Calculated properties

monoclinic zirconium dioxide [#14], oxygen self-interstitial, charge state +2; DFT (r2SCAN); Bader charge of O (one atom 0.0 Å from the defect's centre) -0.16 e; Bader charge of O (mean over 2 atoms 1.5 Å from the defect's centre) -0.70 e; Bader charge of Zr (one atom 2.3 Å from the defect's centre) 2.63 e; Bader charge of O (mean over 2 atoms 2.4 Å from the defect's centre) -1.27 e; Bader charge of Zr (one atom 2.6 Å from the defect's centre) 2.68 e; Bader charge of O (one atom 2.7 Å from the defect's centre) -1.35 e
hydroxylated α-Al$_2$O$_3$ (0001) facet with bridge-bonded OH at a surface concentration of 15.3/nm², surface O atom (bonded to H and 2 Al, and to Al of the adsorbate; donating 2 H bonds to O; level with the adsorbate-free surface's top heavy atom; one of 3 alike) beside intact adsorbed AlBr3, coverage = 0.73/nm2; r²SCAN on r²SCAN+rVV10 geometries; Bader charge of O (ground state) -1.55 e; Bader charge of O (with the core hole, counting its charge) -0.98 e; range of the initial-state O 1s shifts over the like atoms (highest less lowest) 0.16 eV
bare NiSi(010), in the setting Pnma, whose b is the shortest axis, O atom (bonded to C, and to Si of the surface; O-C 1.27 Å, O-surface Si 1.78 Å) of intact adsorbed W(CO)6, coverage 0.89 per nm²; r²SCAN on r²SCAN+rVV10 geometries (remark: the thin slab distorts; the surface is metastable, as it has a lower form; a bond of the surface opens); Bader charge of O (ground state) -1.39 e; Bader charge of O (with the core hole, counting its charge) -0.86 e; adsorbate's gain of Bader electrons with the core hole (which overstates the charge transfer) 0.70
W(110) (clean surface), O atom (bonded to C, and to 2 W of the surface; one of 2 alike) of intact adsorbed Mo(CO)6, coverage = 0.88/nm2; r²SCAN on r²SCAN+rVV10 geometries (remark: at best metastable, as a reacted form is lower); Bader charge of O (ground state) -1.14 e; Bader charge of O (with the core hole, counting its charge) -0.76 e; adsorbate's gain of Bader electrons with the core hole (which overstates the charge transfer) 0.80
tetragonal zirconium silicate [#141], hydrogen interstitial defect, charge -1, atom: O with 1 Si at 1.71 Å and 2 Zr at 2.14 to 2.26 Å, 3.3 Å from the defect; DFT (r2SCAN); Bader charge of O (ground state) -1.45 e; change in the Bader charge of O (from the perfect crystal) 0.03 e
hydroxylated m-HfO$_2$($\bar{1}$11) with terminal and bridging OH coverages of 2.3 and 2.3 nm⁻², surface O atom (bonded to 3 Hf, and to Hf of the adsorbate; 1.4 Å below the adsorbate-free surface's top heavy atom) beside reacted HfBr4 (split into Br3Hf (on Hf and O) and Br (on Hf)), coverage = 0.76/nm2; r²SCAN on r²SCAN+rVV10 geometries (remark: other products may be lower); Bader charge of O (ground state) -1.33 e; Bader charge of O (with the core hole, counting its charge) -0.82 e
monoclinic ordered Hf$_{0.5}$Zr$_{0.5}$O$_2$ [#7], complex of a silicon-on-hafnium substitution and a hydrogen interstitial defect, -1 charge state, polar o-phase, Hf and Zr ordered on alternate (001) planes; DFT (r2SCAN); Bader charge of O (mean over 2 atoms 2.0 Å from the defect's centre) -1.51 e; Bader charge of O (one atom 2.1 Å from the defect's centre) -1.51 e; Bader charge of O (one atom 2.4 Å from the defect's centre) -1.28 e; Bader charge of O (mean over 2 atoms 2.5 Å from the defect's centre) -1.29 e; Bader charge of O (one atom 2.6 Å from the defect's centre) -1.27 e; Bader charge of O (one atom 3.4 Å from the defect's centre) -1.32 e
Si(100)-(2×1):H,OH with one of each on every dimer and all OH along the same edge of the row, surface O atom (bonded to Si, and to Hf of the adsorbate; 0.2 Å above the adsorbate-free surface's top heavy atom) beside reacted Hf(NEtMe)4 (turned into C12H33HfN4 (with H from the slab, on O)), coverage = 0.42/nm2; r²SCAN on r²SCAN+rVV10 geometries (remark: other products may be lower); Bader charge of O (ground state) -1.51 e; Bader charge of O (with the core hole, counting its charge) -0.90 e
TiN(111)/orthorhombic Hf$_{0.5}$Zr$_{0.5}$O$_2$/TiN(111) stack, O atom (bonded to 2 Hf at 2.13 to 2.62 Å and 3 Ti at 2.17 to 2.19 Å; 1.3 Å outside the electrode's outer plane that the polarization points away from) in a stack; DFT (r2SCAN) (remark: one small model of the interface; the stack's own moments are left out); Bader charge of O (ground state) -1.47 e
clean MgO(100) slab, surface O atom (bonded to H and 5 Mg; donating 2 H bonds to O; 0.1 Å above the adsorbate-free surface's top heavy atom) beside reacted acetic acid (split into C2H3O2 (on Mg) and H (on O)), coverage = 0.71/nm2; r²SCAN on r²SCAN+rVV10 geometries (remark: other products may be lower); Bader charge of O (ground state) -1.58 e; Bader charge of O (with the core hole, counting its charge) -0.95 e
clean (111) facet of bixbyite-structured In$_2$O$_3$, surface O atom (bonded to 3 In; 0.5 Å below the surface's top heavy atom; one of 6 alike); r²SCAN on r²SCAN+rVV10 geometries; Bader charge of O (ground state) -1.21 e; Bader charge of O (with the core hole, counting its charge) -0.77 e
rutile germania [#136], aluminum-on-germanium substitution, charge state -1; DFT (r2SCAN); Bader charge of O (mean over 6 atoms 1.9 Å from the defect's centre) -1.38 e; Bader charge of Ge (mean over 2 atoms 2.8 Å from the defect's centre) 2.58 e; Bader charge of O (mean over 4 atoms 3.4 Å from the defect's centre) -1.29 e; Bader charge of Ge (mean over 3 atoms 3.4 Å from the defect's centre) 2.58 e
amorphous SiO$_2$ surface with OH at an areal density of 4.1 nm⁻², surface O atom (bonded to Si, and to Si of the adsorbate; accepting an H bond from O; 1.2 Å below the adsorbate-free surface's top heavy atom) beside reacted SiH2 (inserted into a surface Si-O bond), coverage = 0.69/nm2; r²SCAN on r²SCAN+rVV10 geometries (remark: one small patch, and a learned potential made the glass; the surface is metastable, as it has a lower form; other products may be lower); Bader charge of O (ground state) -1.63 e; Bader charge of O (with the core hole, counting its charge) -0.93 e
TiN(001)/a-Ta$_2$O$_5$/TiN(001) stack with 5.2 extra O atoms per nm², O atom (bonded to 2 Ta at 1.92 to 2.08 Å and 1 Ti at 2.59 Å; 2.4 Å into the amorphous Ta2O5 from the electrode's outer plane) in a stack; DFT (r2SCAN) (remark: one small model of the interface); Bader charge of O (ground state) -1.27 e; gain of electrons on the atom with a core hole (in the bands within about 1 eV of the Fermi level) 0.00
sinoite (disilicon dinitride oxide), complex of a vacancy on the silicon sublattice and a hydrogen interstitial defect, charge state -3; DFT (r2SCAN); Bader charge of O (one atom 1.3 Å from the defect's centre) -1.53 e; Bader charge of N (one atom 1.8 Å from the defect's centre) -2.21 e; Bader charge of N (one atom 2.1 Å from the defect's centre) -2.21 e; Bader charge of N (one atom 2.2 Å from the defect's centre) -2.21 e; Bader charge of Si (one atom 2.7 Å from the defect's centre) 3.11 e; Bader charge of Si (mean over 2 atoms 2.9 Å from the defect's centre) 3.11 e
bare amorphous InGaZnO4, surface O atom (bonded to Zn, and to Ta of the adsorbate; 0.3 Å below the adsorbate-free surface's top heavy atom) beside reacted Ta(NMe2)5 (split into C8H24N4Ta (on Ga and O) and C2H6N (on Ga)), coverage 0.86 per nm²; r²SCAN on r²SCAN+rVV10 geometries (remark: one small patch, and a learned potential made the glass; other products may be lower); Bader charge of O (ground state) -1.21 e; Bader charge of O (with the core hole, counting its charge) -0.77 e
TiN(001)/m-HfO$_2$(010)/TiN(001) stack, O atom (bonded to 1 Hf at 1.94 Å, 1 Ti at 2.00 Å and 1 Y at 2.10 Å; bonded to the added Y; 1.9 Å into the monoclinic HfO2(010) from the electrode's outer plane) at Y on Hf's site (2.8 Å into the monoclinic HfO2(010) from the electrode's outer plane) in a stack; DFT (r2SCAN) (remark: one small model of the interface; the stack has a lower, rebuilt form); Bader charge of O (ground state) -1.31 e; gain of electrons on the atom with a core hole (in the bands within about 1 eV of the Fermi level) -0.01
B4 zinc oxide, complex of a vacancy on the zinc sublattice and a hydrogen interstitial defect, charge state -1; DFT (r2SCAN); Bader charge of O (one atom 1.5 Å from the defect's centre) -1.31 e; Bader charge of O (mean over 3 atoms 2.3 Å from the defect's centre) -1.25 e; Bader charge of Zn (mean over 3 atoms 2.9 Å from the defect's centre) 1.28 e; Bader charge of Zn (one atom 3.1 Å from the defect's centre) 1.26 e; Bader charge of O (one atom 3.2 Å from the defect's centre) -1.27 e; Bader charge of Zn (mean over 2 atoms 3.2 Å from the defect's centre) 1.27 e
rutile tin dioxide, oxygen self-interstitial, charge 0, atom: O with 1 O at 1.50 Å and 2 Sn at 2.04 to 2.20 Å, part of the defect; DFT (r2SCAN); Bader charge of O (ground state) -0.71 e; change in the Bader charge of O (from the perfect crystal) 0.58 e
cubic yttria [#206], complex of a hydrogen interstitial defect and a hydrogen interstitial defect, charge 0, atom: O with 1 H at 0.99 Å, 4 Y at 2.36 to 2.64 Å and 1 O at 2.79 Å, 1.0 Å from the defect; DFT (r2SCAN); Bader charge of O (ground state) -1.45 e; change in the Bader charge of O (from the perfect crystal) 0.02 e
hexagonal tantalum nitride [#189], $\mathrm{O_{i}}$ diffusion, via kick-out of N by O, at the rate-limiting saddle point for 3D diffusion, O coordinated by 4 Ta and 2 N, host N off-lattice; DFT (r2SCAN); Bader charge of O -1.27 e; Bader volume of O 8.9 Å³
Ru(0001) (clean surface), O atom (in C4CrO4; bonded to C, and to Ru of the surface; O-C 1.22 Å, O-surface Ru 2.19 Å) of reacted Cr(CO)6 (split into C4CrO4 (on Ru) and 2 × CO (on Ru)), coverage = 0.99/nm2; r²SCAN on r²SCAN+rVV10 geometries (remark: other products may be lower); Bader charge of O (ground state) -1.14 e; Bader charge of O (with the core hole, counting its charge) -0.75 e; adsorbate's gain of Bader electrons with the core hole (which overstates the charge transfer) 0.87
tetragonal titanium trialuminide [#139], O at a vacancy trap on the Ti sublattice, oxygen with 3 Al and 1 Ti in its coordination shell; DFT (r2SCAN); Bader charge of O -1.78 e; Bader volume of O 13.6 Å³
beta-Si3N4 [P63/m], Mg on Si's site next to interstitial O, charge -2, atom: O with 1 N at 1.51 Å and 1 Mg at 2.04 Å, part of the defect; DFT (r2SCAN); Bader charge of O (ground state) -0.83 e
beta-gallium(III) oxide [#12], yttrium-on-gallium substitution, charge 0, on the Ga site with 6 O at 1.94 to 2.07 Å, atom: O with 2 Ga at 1.82 Å and 1 Y at 2.14 Å, 2.1 Å from the defect; DFT (r2SCAN); Bader charge of O (ground state) -1.34 e; change in the Bader charge of O (from the perfect crystal) -0.04 e
clean C54-TiSi$_2$(001), O atom (bonded to C, and to Ti of the surface) of intact adsorbed acetylacetone (enol), coverage = 0.64/nm2; r²SCAN on r²SCAN+rVV10 geometries (remark: the thin slab distorts; the surface is metastable, as it has a lower form); Bader charge of O (ground state) -1.24 e; Bader charge of O (with the core hole, counting its charge) -0.76 e; adsorbate's gain of Bader electrons with the core hole (which overstates the charge transfer) 0.43
clean NiAl(110) slab, O atom (bonded to C and Si, and to Al of the surface; O-C 1.45 Å, O-Si 1.74 Å, O-surface Al 2.07 Å) of intact adsorbed Si(OEt)4, coverage = 1.08/nm2; r²SCAN on r²SCAN+rVV10 geometries (remark: partly dissociated, with a bond stretched by over 18%); Bader charge of O (ground state) -1.46 e; Bader charge of O (with the core hole, counting its charge) -0.87 e; adsorbate's gain of Bader electrons with the core hole (which overstates the charge transfer) 0.52
clean GaAs(110) slab, O atom (bonded to C, and to Ga of the surface) of intact adsorbed acetic acid, coverage = 0.74/nm2; r²SCAN on r²SCAN+rVV10 geometries; Bader charge of O (ground state) -1.26 e
clean AlN(10$\bar{1}$0) slab, O atom (bonded to H and C, and to Al of the surface) of intact adsorbed MeOH, coverage = 1.08/nm2; r²SCAN on r²SCAN+rVV10 geometries (remark: at best metastable, as a reacted form is lower); Bader charge of O (ground state) -1.31 e; Bader charge of O (with the core hole, counting its charge) -0.85 e; adsorbate's gain of Bader electrons with the core hole (which overstates the charge transfer) 0.20
(010)-oriented monoclinic ZrO$_2$ between two (001)-oriented TiN electrodes with O added at an areal density of 5.5 nm⁻², O atom (bonded to 1 Ti at 1.77 Å and 1 Zr at 1.99 Å with an angle of 143°; 3.9 Å from the defect's centre; 1.8 Å into the monoclinic ZrO2(010) from the electrode's outer plane) at Al on Zr's site (3.4 Å into the monoclinic ZrO2(010) from the electrode's outer plane) in a stack; DFT (r2SCAN) (remark: one small model of the interface; includes a wider rearrangement of the stack; atoms move off their sites); Bader charge of O (ground state) -1.14 e; gain of electrons on the atom with a core hole (in the bands within about 1 eV of the Fermi level) 0.00
hexagonal indium nitride [#186], O substituting for N at the I1 intrinsic stacking fault on (0001), charge state +1; DFT (r2SCAN); Bader charge of O (on the site nearest the fault plane) -1.30 e; distance from O to its nearest atom (on the site nearest the fault plane) 2.233 Å; Bader charge of O (far from the fault) -1.31 e; distance from O to its nearest atom (far from the fault) 2.232 Å